First-principles data

rev-vdW-DF2 gives an ordered monolayer of the alkyne C20H38 (R-C≡CH → RCC* + ½ H2, R = octadecyl) on pristine Ag(111) (4.63 × 10¹⁴ molecules/cm², 1 per cell) (remark: not checked against measurements) a SAM formation energy per molecule vs the unfunctionalized surface and gas-phase precursor (negative if exothermic) of -1.54 eV, a ΔE_rxn per unit area (vs uncoated surface + gas, negative if exothermic) of -7.1 eV/nm² and a surface work function prior to functionalisation of 4.77 eV.